According to transition-state theory on CCSD(T)//PBE0-D3(BJ), the gas-phase reaction SeH(OSiMe3) → Se + SiMe3(OH) (remark: not checked against measurements; the products need a change of spin) has a log10 k∞ (s⁻¹) at 200 °C of -5.6, a log10 k∞ (s⁻¹) at 300 °C of -2.3 and a log10 k∞ (s⁻¹) at 400 °C of 0.0.
At the transition-state theory on ωB97M-V//PBE0-D3(BJ) level, the gas-phase reaction Cd(OiPr)2 → Cd(OH)(OiPr) + propene (remark: not checked against measurements) shows a log10 k∞ (s⁻¹) at 200 °C of -13.8, a log10 k∞ (s⁻¹) at 300 °C of -8.9 and a log10 k∞ (s⁻¹) at 400 °C of -5.4.
At the transition-state theory on ωB97M-V//PBE0-D3(BJ) level, the gas-phase reaction PH2(nPr) → PH3 + propene (remark: not checked against measurements) shows a log10 k∞ (s⁻¹) at 200 °C of -19.7, a log10 k∞ (s⁻¹) at 300 °C of -13.9 and a log10 k∞ (s⁻¹) at 400 °C of -9.7.
According to transition-state theory on ωB97M(2)//PBE0-D3(BJ), the gas-phase reaction GeMe3(OiPr) → GeHMe3 + Me2CO (remark: not checked against measurements) has a log10 k∞ (s⁻¹) at 200 °C of -15.5, a log10 k∞ (s⁻¹) at 300 °C of -10.6 and a log10 k∞ (s⁻¹) at 400 °C of -7.0.